Simulation summary

Q: What does ωB97X-D3(BJ) give for the gas-phase oxidative addition Pt(acac)2 + SiH4 → PtH(SiH3)(acac)2 (acac: acetylacetonate)?
A: The net charge on the Pt atom in reactant 1 by Hirshfeld partitioning is 0.34 e, the Si–H bond length (reacting bond, second reactant) is 1.48 Å, the Mayer bond order of the reacting Si-H bond in the second reactant is 0.96 and the Si Hirshfeld charge (reactant 2) is 0.29 e.